Computed values

compound  space group  case  functional  result
YPd6Al  P4/mmm, tetragonal  -  DFT (r2SCAN)  calculated band gap 0.00 eV
Ca3In2Ge4  C2/m, monoclinic  -  DFT (r2SCAN)  formation energy -0.50 eV/atom
Na4CuAuP2  C2/m  -  hybrid DFT (HSE06)  calculated band gap 1.06 eV
MnSc6O12  R-3, rhombohedral  -  r2SCAN+U  shear modulus 91.6 GPa; Young's modulus 237 GPa; Poisson ratio 0.29; density 4.12 g/cm³; hydrostatic bulk modulus 189 GPa; universal anisotropy index 0.11
Fe3Co  Cmmm, orthorhombic  -  DFT (r2SCAN)  field gradient Vzz (Co) 0.55 ×10²¹ V/m²; field gradient's asymmetry (Co) 0.91; quadrupole coupling size (Co) 5.63 MHz; highest NQR line (Co) 1.10 MHz
GdPd  Cmcm, orthorhombic  -  DFT (r2SCAN)  log moment slope with log volume 0.07; hydrostatic bulk modulus 84.4 GPa
La2Ir2Al3  C2/m, monoclinic  -  DFT (r2SCAN)  field gradient Vzz (La) -20.0 ×10²¹ V/m²; field gradient's asymmetry (La) 0.53; quadrupole coupling size (La) 99.6 MHz; highest NQR line (La) 20.7 MHz
MgPt9Al2  P4/mmm  -  DFT (r2SCAN)  mean Bader charge (Mg) 1.66 e; mean Bader charge (Pt) -0.67 e; mean Bader charge (Al) 2.17 e
Co2SbAs  Pmmn, orthorhombic  -  DFT (r2SCAN)  elastic constant (C44) 95.7 GPa; elastic constant (C55) 46.8 GPa; elastic constant (C66) 97.0 GPa
Pb2ZrTiO6  P4mm  -  hybrid DFT (HSE06)  calculated least direct gap 3.55 eV; calculated band gap with spin-orbit coupling 2.99 eV; calculated least direct gap with spin-orbit coupling 3.53 eV
MoSeCl3  C2/c  -  r2SCAN+U+rVV10  electrons per atom (filled shells, Mo 4d) 4.7; electrons per atom (filled shells, Se 4p) 3.9; band centre from the valence band top (filled shells, Se 4p) -2.97 eV; electrons per atom (filled shells, Cl 3p) 5.4; band centre from the valence band top (filled shells, Cl 3p) -2.48 eV
Ba3Zn4Sn4  Immm, orthorhombic  -  DFT (r2SCAN)  plasma frequency 2.42 eV; rms Fermi velocity 4.92 ×10⁵ m/s; resistivity times mean free path 45.6 ×10⁻¹⁶ Ω m²; lowest plasma frequency 1.09 eV; highest plasma frequency 2.93 eV; resistivity times mean free path along best axis 31.8 ×10⁻¹⁶ Ω m²
La3Nb2P2N4  I4/mmm  -  DFT (r2SCAN)  unscreened plasma energy of free electrons 2.40 eV; least unscreened plasma energy over polarisations 0.57 eV; lowest plasmon 0.83 eV; width of clear window above plasmon 0.00 eV; sunlight absorbed by an opaque piece 62 %; daylight through a 10 nm film 32 %
V5RuGa2  P-4m2, tetragonal  Mössbauer signal from 99Ru nuclei  DFT (r2SCAN)  isomer shift against Ru metal (Ru) -0.07 mm/s; quadrupole coupling (Ru) 0.79 mm/s; field gradient Vzz (Ru) 10.3 ×10²¹ V/m²; field gradient's asymmetry (Ru) 0.00
Ca(BF4)2  C2/m  -  r2SCAN + SOC  valence spin splitting 0.00 meV; valence spin splitting coefficient α 0.00 eV Å; conduction spin splitting 0.00 meV; conduction spin splitting coefficient α 0.00 eV Å
Ba2SeF2  I4/mmm, tetragonal  -  r2SCAN+rVV10  shear modulus 22.3 GPa; Young's modulus 58.1 GPa; Poisson ratio 0.30; density 5.42 g/cm³; hydrostatic bulk modulus 48.9 GPa; universal anisotropy index 0.47
BaPtBi  P63/mmc, hexagonal  -  r2SCAN+rVV10  formation energy -0.85 eV/atom
Hf3Zr3NbN8  R-3m, rhombohedral  -  DFT (r2SCAN)  reflectance (450 nm) 20 %; reflectance (550 nm) 58 %; reflectance (633 nm) 81 %; reflectance (650 nm) 82 %
Ce4MgTi3O12  P-1, triclinic  -  r2SCAN+U shifted to the HSE06 gap  refractive index at 589 nm (at 11° from c) 1.76; refractive index at 589 nm (along a) 2.62; refractive index at 589 nm (at 12° from b) 3.00
Sr2NiZn3Ga4  P-4m2  -  DFT (r2SCAN)  states at the Fermi level per eV per atom of its element (Sr 4d) 0.55; states at the Fermi level per eV per atom of its element (Ni 3d) 0.81; states at the Fermi level per eV per atom of its element (Zn 3d) 0.015; states at the Fermi level per eV per atom of its element (Ga 4s) 0.063; states at the Fermi level per eV per atom of its element (Ga 4p) 0.51
Ti3Fe4Zn  P4/mmm, tetragonal  -  DFT (r2SCAN)  states at the Fermi level per eV per atom of its element (Ti 3d) 0.38; states at the Fermi level per eV per atom of its element (Fe 3d) 0.50; states at the Fermi level per eV per atom of its element (Zn 3d) 0.012
SrAuZn  P-6m2, hexagonal  -  DFT (r2SCAN)  interband ε2 (3 eV) 4.0; interband ε2 (5 eV) 4.3
Bi2MnTiO6  R3, rhombohedral  -  r2SCAN+U  bulk modulus 94 GPa
Li3ZrV2Se6  C2/m, monoclinic  -  DFT (r2SCAN)  electron effective mass 23.00 m_e